Task: estimate the r2SCAN with HSE06 band edges result for Pb_Al in alpha-aluminium trifluoride (remark: this method missed its lab check).
Answer: highest stable charge state 1 e and minimum stable charge state -1 e

Q: What does HSE06 ΔSCF on r2SCAN geometries give for an O atom (neighbours Ga at 1.94 Å (which has 3 O), Ga at 1.94 Å (5 O), In at 2.12 Å (6 O); 3.54 Å from the defect) at an O vacancy (charge 0; the missing O was bonded to 3 Ga; nearest metals Ga at 1.9 Å, Ga at 2.2 Å, Ga at 2.4 Å, Ga at 2.6 Å and Ga at 3.9 Å) in non-crystalline In-Ga oxide of metal composition In:Ga = 1:5 (remark: not checked against measurements; a learned potential made the glass)?
A: The ΔBE(O 1s) relative to the O mean in the defect-free film is -1.11 eV.

Task: estimate the rev-vdW-DF2 result for P at the coincidence interface between Mo(110) and bilayer graphene (area per solute 1.12 nm², commensurate at 16:22 surface cells, twist angle of 6.2°, in-plane strains of -0.1% and -2.6% in the graphene) (remark: not checked against measurements; an idealized interface, with no sites tried inside the graphene).
Answer: segregation energy at the most stable site, relative to a substitutional site in bulk Mo (negative = favorable segregation) -1.75 eV

Task: estimate the harmonic transition-state theory on RPBE//rev-vdW-DF2 result for the reaction SiClCH3* → SiCH3* + Cl* on Si-terminated HfSi(210) (axes b < c < a) (remark: the saddle has no imaginary mode on a rigid slab).
Answer: log10 of the rate constant of the forward reaction in s⁻¹ at 200 °C 12.2, log10 of the rate constant of the forward reaction in s⁻¹ at 300 °C 12.3, log10 of the rate constant of the forward reaction in s⁻¹ at 400 °C 12.4 and log10 of the backward rate constant in site⁻¹ s⁻¹ at 300 °C and unit coverages 12.0